Calculated properties

As measured, Ge2 Na2 S6 Zn1 (Cc) has a band gap of 3.25 eV. With CAM-B3LYP, we obtain for Ge2 Na2 S6 Zn1 [Cc, no. 9] (with r2SCAN cell and atomic positions) a calculated least direct gap of 6.27 eV.